Calculated properties

A sheet of SnGeSb4Te8 (C2/m) (2 layers) was studied in HSE06@PBE, where its conduction band minimum below the vacuum level equals 4.07 eV.
A thin film exposing the (11-20) face of yttrium orthoaluminate (YAlO3) (about 11 Å thick (on the ordered crystal's own axes), with S for the outermost O) was studied in DFT-PBE, where its conduction band minimum below the vacuum level equals 4.16 eV.